Computed values

GaCdAsS [#160], biaxially strained by -1% in the (0001) plane; PBEsol; strain energy per atom: 2.478 meV per atom; half-trace of the in-plane stress tensor (compression negative): -1.310 GPa
Al₂Pd [#225], biaxially strained by +2.4% in the (001) plane; LAK; volume per atom: 17.9 Å^3/atom
GeTe2 [Fdd2], +3% biaxial strain in the (001) plane, other dimensions held; DD-r2SCANH; calculated energy gap: 1.56 eV [observed: GeTe2 (phase not stated): optical gap 0.84 eV (film, annealed at 60 °C, partly crystallised, Tauc plot)]
W₃Ta [#129]; PBEsol; room-temperature resistivity: 3.8 μΩ cm